Calculated properties

Task: estimate the RPBE at r2SCAN's lattice result for the V<sub>Si</sub>-F<sub>i</sub> complex in 4H-silicon carbide (polytype 4H, total charge Q = -1, local symmetry Cs) (remark: the ground state's spin is unsure).
Answer: d(F–C) at the defect 1.451 Å